| Crystal | Case | Theory | Remark | Result |
|---|---|---|---|---|
| tailed-C7 adsorbed on Rh(211) | tailed-C7: a ring of six bare carbon atoms with a seventh on it | r²SCAN+rVV10//rev-vdW-DF2 | the same calculation in rev-vdW-DF2 missed its lab check; the slab's lower magnetic state isn't used | reaction energy of formation from gaseous CH4 and gaseous H2 12.47 eV |
| NH2/CoSi2(110) with mixed Co/Si termination | - | RPBE//rev-vdW-DF2 | the same calculation in rev-vdW-DF2 missed its lab check | reaction energy of formation from gaseous NH3 and gaseous H2 -0.58 eV |
| CH3N(CH)CH2CN(CH2)CH3* on Co(0001) | - | r²SCAN+rVV10//rev-vdW-DF2 | the same calculation in rev-vdW-DF2 missed its lab check; its magnetic state may differ from rev-vdW-DF2's | energy of formation from CH4(g), NH3(g) and H2(g) 7.29 eV |
| interstitial N2 in a-InGaZnO with In:Ga:Zn = 2:1:1 | site next to a void, relaxing at q = 0 to an N2 molecule with one N–Zn bond of 2.24 Å and no metal bond on the other N, Fermi level at the CBM, referenced to gas-phase N2 | DFT-HSE06 | a learned potential made the glass; not checked against measurements; without dispersion; one site in one model | E^f (q = 0) 1.60 eV |
| interstitial O in amorphous In-Ga oxide (In:Ga = 2:1) | at a site where it rests at charge 0 as a peroxide ion, with O bonded to Ga at 1.86 Å, In at 2.17 Å, and O bonded to In at 2.22 Å, In at 2.52 Å, Fermi level at the conduction band minimum, against ½O2 | DD-PBE0 | a learned potential made the glass; not checked against measurements, and a related check on crystals missed; one site in one model; includes a lasting rearrangement of the glass | E^f (q = -2) -1.70 eV |
| NCCN* on Ru(10-15) | - | r²SCAN+rVV10//rev-vdW-DF2 | the same calculation in rev-vdW-DF2 missed its lab check | energy of formation from NH3(g), CH4(g) and H2(g) 3.85 eV |
| O-site Cl dopant in low-density a-InGaZnO4 (5.53 g/cc) | at an O site originally bonded to Zn at 2.07 Å, In at 2.09 Å, In at 2.15 Å, Zn at 2.17 Å, Fermi level at the conduction band minimum, against ½Cl2 and ½O2 | HISS | a learned potential made the glass; not checked against measurements; one site in one model | E^f (q = +1) 2.11 eV; E^f (q = -1) 2.67 eV |
| SiH2 adsorbed on Si-terminated PtSi(011) (axes b < a < c) | - | RPBE//rev-vdW-DF2 | the same calculation in rev-vdW-DF2 missed its lab check | reaction energy of formation from gaseous SiH4 and gaseous H2 -0.11 eV |
| BBB adsorbed on Si-terminated TaSi2(10-12) | - | rev-vdW-DF2 | this method missed its lab check; the surface itself rearranges | reaction energy of formation from gaseous BH3 and gaseous H2 -2.53 eV |
| surface-bound CCN on silicon-terminated NiSi2(111) | - | r²SCAN+rVV10//rev-vdW-DF2 | the same calculation in rev-vdW-DF2 missed its lab check | energy of formation from CH4(g), NH3(g) and H2(g) 5.10 eV |
| atomic Si adsorbed on Si-terminated tetragonal MoSi2(112) | - | RPBE//rev-vdW-DF2 | the same calculation in rev-vdW-DF2 missed its lab check | reaction energy of formation from gaseous SiH4 and gaseous H2 0.02 eV |
| interstitial Cl in amorphous In-Ga oxide (In:Ga = 1:2) | at a site where it rests at charge -1 as a chloride ion, with Cl bonded to Ga at 2.46 Å, Ga at 2.47 Å, In at 2.88 Å, Fermi level at the conduction band minimum, against ½Cl2 | DFT-HSE06 | a learned potential made the glass; not checked against measurements; one site in one model; includes a lasting rearrangement of the glass | E^f (q = -1) -0.73 eV |